Computed values

formula & case & theory & remark & result \\
\hline
RuO$_3$* → RuO$_2$* + O* on Ru(0001) precovered with 15.7 Si/nm² & surface cell area 1.02 nm² & harmonic transition-state theory on r²SCAN+rVV10//rev-vdW-DF2 & the same calculation in rev-vdW-DF2 missed its lab check on clean surfaces' barriers; the surface itself rearranges; an adsorbed state may be short-lived; the barrier may be far too high, as the path may not begin at the reactant's lowest pose; the layer is metastable; only an estimate, as no saddle converged & log₁₀ of the forward rate constant k$_f$ (s⁻¹) at 200 °C 7.7; log₁₀ of the forward rate constant k$_f$ (s⁻¹) at 300 °C 8.6; log₁₀ of the forward rate constant k$_f$ (s⁻¹) at 400 °C 9.3 \\
surface step BH$_2$OC(CH$_3$)(CHC(CH$_3$)(O))* → BHOC(CH$_3$)(CHC(CH$_3$)(O))* + H* on the Mo(321) surface & - & harmonic transition-state theory on rev-vdW-DF2 & this method missed its lab check on barriers & log₁₀ of the forward rate constant k$_f$ (s⁻¹) at 200 °C 11.5; log₁₀ of the forward rate constant k$_f$ (s⁻¹) at 300 °C 11.8; log₁₀ of the forward rate constant k$_f$ (s⁻¹) at 400 °C 12.0; log10 of the site-normalized backward rate constant in s⁻¹ at unit coverages, 300 °C 6.0; log10 of the reactive uptake coefficient per gas-surface collision at T = 300 °C 0.0 \\
the reaction SiCH3* + H* → CH4* + Si* on Si-terminated MnP-type RhSi(011) (axes b < a < c) & - & harmonic transition-state theory on r²SCAN+rVV10//rev-vdW-DF2 & the same calculation in rev-vdW-DF2 missed its lab check on barriers & 200 °C forward rate constant per site at unit coverages, log10(k/s⁻¹) -7.2; 300 °C forward rate constant per site at unit coverages, log10(k/s⁻¹) -3.7; 400 °C forward rate constant per site at unit coverages, log10(k/s⁻¹) -1.3; log10 of the site-normalized backward rate constant in s⁻¹ at unit coverages, 300 °C -3.3 \\
reaction Ti(N(CH3)2)* + H* → Ti* + HN(CH3)2* on N/Ti-terminated TiN(100) & - & harmonic transition-state theory on r²SCAN+rVV10//rev-vdW-DF2 & the same calculation in rev-vdW-DF2 missed its lab check on barriers; the saddle is only one stage's, and another may be higher; DFT didn't follow the whole path & 200 °C forward rate constant per site at unit coverages, log10(k/s⁻¹) -4.5; 300 °C forward rate constant per site at unit coverages, log10(k/s⁻¹) -1.3; 400 °C forward rate constant per site at unit coverages, log10(k/s⁻¹) 1.0; log10 of the site-normalized backward rate constant in s⁻¹ at unit coverages, 300 °C 9.4 \\
elementary step Rh(CH$_2$CHCH$_2$)$_3$* → Rh(CH$_2$CHCH$_2$)$_2$(CH$_2$CHCH)* + H* on NH-covered Rh(111) with 3.8 preadsorbed NH per nm² & surface cell area 1.57 nm² & harmonic transition-state theory on r²SCAN+rVV10//rev-vdW-DF2 & the same calculation in rev-vdW-DF2 missed its lab check on clean surfaces' barriers; the slab's lower magnetic state isn't used; may be too fast, as any rise to the separated fragments isn't counted & log₁₀ of the forward rate constant k$_f$ (s⁻¹) at 200 °C 6.5; log₁₀ of the forward rate constant k$_f$ (s⁻¹) at 300 °C 7.7; log₁₀ of the forward rate constant k$_f$ (s⁻¹) at 400 °C 8.6 \\
formation of cyclo[CH(SiI)CHCHCHCH]* and I* from cyclo[CH(SiI$_2$)CHCHCHCH]* on the CoSi(100) facet with Co/Si termination & - & harmonic transition-state theory on RPBE//rev-vdW-DF2 & a bond is so stretched that an adsorbate may be little more than its pieces & log₁₀ of the forward rate constant k$_f$ (s⁻¹) at 200 °C 9.4; log₁₀ of the forward rate constant k$_f$ (s⁻¹) at 300 °C 9.9; log₁₀ of the forward rate constant k$_f$ (s⁻¹) at 400 °C 10.3 \\
MoOI(a) → MoI(a) + O(a) on the Si-terminated (112) face of the tetragonal polymorph of MoSi$_2$ & - & harmonic transition-state theory on r²SCAN+rVV10//rev-vdW-DF2 & the same calculation in rev-vdW-DF2 missed its lab check on barriers & log₁₀ of the forward rate constant k$_f$ (s⁻¹) at 200 °C 0.8; log₁₀ of the forward rate constant k$_f$ (s⁻¹) at 300 °C 2.9; log₁₀ of the forward rate constant k$_f$ (s⁻¹) at 400 °C 4.4; log10 of the site-normalized backward rate constant in s⁻¹ at unit coverages, 300 °C 3.3 \\
reaction cyclo[CH2CH2CHCHCH]* → CpH* + H* on N-terminated ε-TaN(10-11) & - & harmonic transition-state theory on r²SCAN+rVV10//rev-vdW-DF2 & the same calculation in rev-vdW-DF2 missed its lab check on barriers; the barrier may be too low, as DFT didn't follow the whole path & log₁₀ of the forward rate constant k$_f$ (s⁻¹) at 200 °C 4.5; log₁₀ of the forward rate constant k$_f$ (s⁻¹) at 300 °C 6.1; log₁₀ of the forward rate constant k$_f$ (s⁻¹) at 400 °C 7.2; log10 of the site-normalized backward rate constant in s⁻¹ at unit coverages, 300 °C -2.1 \\
the reaction Mo(NH2)I* + H* → Mo(NH2)* + HI* on Mo/N-terminated β-Mo2N(001) & - & harmonic transition-state theory on rev-vdW-DF2 & this method missed its lab check on barriers; the program warned about an electronic state; a much lower path may exist; no saddle, and the path may rise further & 200 °C forward rate constant per site at unit coverages, log10(k/s⁻¹) -24.2; 300 °C forward rate constant per site at unit coverages, log10(k/s⁻¹) -17.8; 400 °C forward rate constant per site at unit coverages, log10(k/s⁻¹) -13.3; log10 of the site-normalized backward rate constant in s⁻¹ at unit coverages, 300 °C 3.5 \\
ligand dissociation step Al(C$_2$H$_5$)(acac)(ad) → Al(C$_2$H$_5$)(ad) + acac(ad) on the Al/Rh-terminated (110) face of RhAl & acac: acetylacetonate & harmonic transition-state theory on RPBE//rev-vdW-DF2 & the surface itself rearranges; DFT didn't follow the whole path & log₁₀ of the forward rate constant k$_f$ (s⁻¹) at 200 °C 1.8; log₁₀ of the forward rate constant k$_f$ (s⁻¹) at 300 °C 3.8; log₁₀ of the forward rate constant k$_f$ (s⁻¹) at 400 °C 5.3; log10 of the site-normalized backward rate constant in s⁻¹ at unit coverages, 300 °C 7.3 \\
dissociation of adsorbed CH$_3$CH(CH$_3$)OH into adsorbed CH$_3$C(CH$_3$)OH and H on W(110) & - & harmonic transition-state theory on optB88-vdW//rev-vdW-DF2 & the same calculation in rev-vdW-DF2 missed its lab check on barriers & log₁₀ of the forward rate constant k$_f$ (s⁻¹) at 200 °C 3.7; log₁₀ of the forward rate constant k$_f$ (s⁻¹) at 300 °C 5.2; log₁₀ of the forward rate constant k$_f$ (s⁻¹) at 400 °C 6.3; log10 of the site-normalized backward rate constant in s⁻¹ at unit coverages, 300 °C 2.9; log10 of the reactive uptake coefficient per gas-surface collision at T = 300 °C -2.2 \\
splitting of chemisorbed AlBr$_2$I into adsorbed AlBr$_2$ and an iodine adatom on Al-terminated Al$_3$Ta(110) & - & harmonic transition-state theory on r²SCAN+rVV10//rev-vdW-DF2 & the same calculation in rev-vdW-DF2 missed its lab check on barriers & log₁₀ of the forward rate constant k$_f$ (s⁻¹) at 200 °C 8.1; log₁₀ of the forward rate constant k$_f$ (s⁻¹) at 300 °C 8.9; log₁₀ of the forward rate constant k$_f$ (s⁻¹) at 400 °C 9.4; log10 of the site-normalized backward rate constant in s⁻¹ at unit coverages, 300 °C 11.3; log10 of the reactive uptake coefficient per gas-surface collision at T = 300 °C 0.0 \\
*RuCl(CO)$_3$ + *AlH$_3$Cl → *RuHCl(CO)$_3$ + *AlH$_2$Cl on Al-terminated RuAl(100) & - & harmonic transition-state theory on optB88-vdW//rev-vdW-DF2 & the same calculation in rev-vdW-DF2 missed its lab check on barriers; only an estimate, as no saddle converged & 200 °C forward rate constant per site at unit coverages, log10(k/s⁻¹) 3.8; 300 °C forward rate constant per site at unit coverages, log10(k/s⁻¹) 5.8; 400 °C forward rate constant per site at unit coverages, log10(k/s⁻¹) 7.2; log10 of the site-normalized backward rate constant in s⁻¹ at unit coverages, 300 °C 9.5 \\
reaction of adsorbed Ti(C$_2$H$_5$)Br$_3$ with adsorbed H to form adsorbed TiBr$_3$ and adsorbed C$_2$H$_6$ on the Al-terminated (110) facet of Al$_3$Ti & - & harmonic transition-state theory on optB88-vdW//rev-vdW-DF2 & the same calculation in rev-vdW-DF2 missed its lab check on barriers & 200 °C forward rate constant per site at unit coverages, log10(k/s⁻¹) 4.8; 300 °C forward rate constant per site at unit coverages, log10(k/s⁻¹) 6.4; 400 °C forward rate constant per site at unit coverages, log10(k/s⁻¹) 7.5 \\
CHCCH* fragmentation step giving CHC* + CH* on an Cu(111) slab & - & harmonic transition-state theory on optB88-vdW//rev-vdW-DF2 & the same calculation in rev-vdW-DF2 missed its lab check on barriers & log₁₀ of the forward rate constant k$_f$ (s⁻¹) at 200 °C -5.6; log₁₀ of the forward rate constant k$_f$ (s⁻¹) at 300 °C -2.3; log₁₀ of the forward rate constant k$_f$ (s⁻¹) at 400 °C 0.0; log10 of the site-normalized backward rate constant in s⁻¹ at unit coverages, 300 °C 6.8 \\
CHNC* fragmentation step giving CH* + CN* on an Ir(111) slab & - & harmonic transition-state theory on RPBE//rev-vdW-DF2 & - & log₁₀ of the forward rate constant k$_f$ (s⁻¹) at 200 °C 3.8; log₁₀ of the forward rate constant k$_f$ (s⁻¹) at 300 °C 5.4; log₁₀ of the forward rate constant k$_f$ (s⁻¹) at 400 °C 6.6; log10 of the site-normalized backward rate constant in s⁻¹ at unit coverages, 300 °C -0.6 \\
decomposition of adsorbed SiCl to Cl and Si adatoms over nickel-terminated delta-Ni$_2$Si(100) (lattice constants ordered b < a < c) & - & harmonic transition-state theory on RPBE//rev-vdW-DF2 & the saddle is mainly another motion than the bond's breaking & log₁₀ of the forward rate constant k$_f$ (s⁻¹) at 200 °C 6.8; log₁₀ of the forward rate constant k$_f$ (s⁻¹) at 300 °C 7.8; log₁₀ of the forward rate constant k$_f$ (s⁻¹) at 400 °C 8.4 \\
reaction Ti(CH3CH(CH2)CH3)Br3* + H* → TiBr3* + CH3CH(CH3)CH3* on Al-terminated γ-TiAl(110) & - & harmonic transition-state theory on r²SCAN+rVV10//rev-vdW-DF2 & the same calculation in rev-vdW-DF2 missed its lab check on barriers; a much lower path may exist; the slab's lower magnetic state isn't used & 200 °C forward rate constant per site at unit coverages, log10(k/s⁻¹) -0.8; 300 °C forward rate constant per site at unit coverages, log10(k/s⁻¹) 1.8; 400 °C forward rate constant per site at unit coverages, log10(k/s⁻¹) 3.5 \\
conversion of adsorbed CH$_3$CH(CH$_3$)NC and adsorbed oxygen into adsorbed CH$_3$CH(CH$_2$)NC and adsorbed OH on Ni(111) & - & harmonic transition-state theory on RPBE//rev-vdW-DF2 & - & 200 °C forward rate constant per site at unit coverages, log10(k/s⁻¹) -7.1; 300 °C forward rate constant per site at unit coverages, log10(k/s⁻¹) -3.7; 400 °C forward rate constant per site at unit coverages, log10(k/s⁻¹) -1.4; log10 of the site-normalized backward rate constant in s⁻¹ at unit coverages, 300 °C 5.3 \\
Co(CO)(NO)(a) → Co(CO)(a) + NO(a) at the Si-terminated CoSi$_2$(111) surface & - & harmonic transition-state theory on r²SCAN+rVV10//rev-vdW-DF2 & the same calculation in rev-vdW-DF2 missed its lab check on barriers; the saddle has no imaginary mode on a rigid slab & log₁₀ of the forward rate constant k$_f$ (s⁻¹) at 200 °C 7.9; log₁₀ of the forward rate constant k$_f$ (s⁻¹) at 300 °C 8.9; log₁₀ of the forward rate constant k$_f$ (s⁻¹) at 400 °C 9.6; log10 of the site-normalized backward rate constant in s⁻¹ at unit coverages, 300 °C 7.7 \\
reaction C6H6* → cyclo[CCHCHCHCHCH]* + H* on Si-terminated Mo3Si(110) & - & harmonic transition-state theory on r²SCAN+rVV10//rev-vdW-DF2 & the same calculation in rev-vdW-DF2 missed its lab check on barriers & log₁₀ of the forward rate constant k$_f$ (s⁻¹) at 200 °C 1.9; log₁₀ of the forward rate constant k$_f$ (s⁻¹) at 300 °C 3.7; log₁₀ of the forward rate constant k$_f$ (s⁻¹) at 400 °C 5.0; log10 of the site-normalized backward rate constant in s⁻¹ at unit coverages, 300 °C 5.9; log10 of the reactive uptake coefficient per gas-surface collision at T = 300 °C -6.8 \\
cyclo[C(CHCH$_3$)CCHCHCH]* ⟶ cyclo[C(CHCH$_3$)CCCHCH]* + H* on NiSi$_2$(111) with Si termination & - & harmonic transition-state theory on r²SCAN+rVV10//rev-vdW-DF2 & the same calculation in rev-vdW-DF2 missed its lab check on barriers & log₁₀ of the forward rate constant k$_f$ (s⁻¹) at 200 °C -1.5; log₁₀ of the forward rate constant k$_f$ (s⁻¹) at 300 °C 1.1; log₁₀ of the forward rate constant k$_f$ (s⁻¹) at 400 °C 2.9; log10 of the site-normalized backward rate constant in s⁻¹ at unit coverages, 300 °C 3.2 \\
splitting of surface-bound CH$_2$CHCCH into surface-bound CHCHCCH and one hydrogen adatom on the nickel/silicon-terminated (010) face of NiSi (b the shortest axis, c the longest) & - & harmonic transition-state theory on r²SCAN+rVV10//rev-vdW-DF2 & the same calculation in rev-vdW-DF2 missed its lab check on barriers & log₁₀ of the forward rate constant k$_f$ (s⁻¹) at 200 °C 4.1; log₁₀ of the forward rate constant k$_f$ (s⁻¹) at 300 °C 5.7; log₁₀ of the forward rate constant k$_f$ (s⁻¹) at 400 °C 6.9; log10 of the site-normalized backward rate constant in s⁻¹ at unit coverages, 300 °C 4.6; log10 of the reactive uptake coefficient per gas-surface collision at T = 300 °C 0.0 \\
reaction SiCl* + H* → HCl* + Si* on Si-terminated C49-TiSi2(021) (axes a < c < b) & - & harmonic transition-state theory on r²SCAN+rVV10//rev-vdW-DF2 & the same calculation in rev-vdW-DF2 missed its lab check on barriers & 200 °C forward rate constant per site at unit coverages, log10(k/s⁻¹) -6.7; 300 °C forward rate constant per site at unit coverages, log10(k/s⁻¹) -3.1; 400 °C forward rate constant per site at unit coverages, log10(k/s⁻¹) -0.7; log10 of the site-normalized backward rate constant in s⁻¹ at unit coverages, 300 °C 10.0 \\